Simulation summary

compound & symmetry & theory & VB1–VB2 splitting [eV] \\
\hline
barium yttrium oxide & Fd-3m & DFT-r2SCAN & 0.00 \\
Cs$_2$TeI$_2$Br$_4$ & I4/mmm & r2SCAN+rVV10 & 0.79 \\
Al(SeH)Se & Pma2 & r2SCAN+rVV10 & 0.00 \\
GaAgSiO$_4$ & I-4 & DFT-r2SCAN & 0.46 \\